DFT results

crystal & system & functional & remark & result \\
\hline
nonpolar o-phase (Pbcn) Hf0.5Zr0.5O2 (010) film with 6 layers of metal ions and vacuum on both sides & 1 H2O adsorbed on each side of the slab per 26 Å² cell, Hf and Zr on alternating planes, indexed to a 4.9 × 5.7 × 5.2 Å bulk cell & LDA on r2SCAN+rVV10 geometries & not checked against measurements; it may have no barrier to the lower form; sensitive to the arrangement of H; only metastable & magnitude of the difference between its faces' vacuum levels 0.41 eV \\
a free-standing (001) film of 6 cation layers cut from monoclinic (P21/c) ZrO2 & with 3 H2O taken up on each face per 27 Å² cell & r2SCAN+rVV10 & not checked against measurements; some molecules are loosely bound and turn easily; sensitive to the arrangement of H & magnitude of the difference between its faces' vacuum levels 0.96 eV; change in ionisation energy from the bare film (from the bulk band edge, mean of both faces) -1.01 eV \\
slab model of the monoclinic HfO2 (010) surface (P21/c, free-standing, 6 cation layers) & adsorbate density 1 NH3/26 Å² on each face & HSE06 on r2SCAN+rVV10 geometries & not checked against measurements; sensitive to the arrangement of H & magnitude of the difference between its faces' vacuum levels 0.01 eV; change in ionisation energy from the bare film (from the bulk band edge, mean of both faces) -1.66 eV \\